According to a learned potential (on structures that it relaxed and DFT didn't), ZnSnF6 (R-3, no. 148) (ion: F, by: vacancy, directions: 3) has a 3D percolation barrier for fluorine vacancy hopping, computed with a machine-learning force field (MLFF) of 1.26 eV.